DFT results

InGaZnO₄ in the amorphous state, Ga atom (bonded to 4 O; 2.50 Å from the defect) at an O vacancy holding one H (charge -1; as H on metal; the missing O was bonded to 1 In, 1 Ga and 1 Zn; nearest metals Zn at 2.0 Å, In at 2.1 Å, Ga at 2.2 Å, Ga at 2.6 Å and Ga at 2.9 Å) / LAK on r2SCAN geometries (remark: such values missed their lab check; a learned potential made the glass; it may ionize in a larger cell; metals trap two of the electrons, and in HSE06 such forms are almost never as stable as charge +1) / ⁷¹Ga quadrupolar coupling constant C_Q: -17.2 MHz